First-principles data

We ran DFT-r2SCAN on an In atom (with a share of the trapped electrons; neighbours O at 2.13, 2.15, 2.19, 2.22 and 2.46 Å; nearest metal Ga at 2.62 Å; 3.14 Å from the defect) at interstitial H (charge -1; as a hydroxyl; nearest metals Ga at 2.4 Å, Zn at 2.5 Å, In at 2.5 Å, Zn at 3.0 Å and In at 3.0 Å) in low-density amorphous InGaZnO4 (4.75 g/cm³) (remark: such values missed their lab check, which had only other elements; a learned potential made the glass; it may ionize in a larger cell; metals trap two of the electrons, and in HSE06 such forms are almost never as stable as charge +1) and found that its QCC C_Q for In-115 is -145 MHz and its quadrupole asymmetry parameter η is 0.72.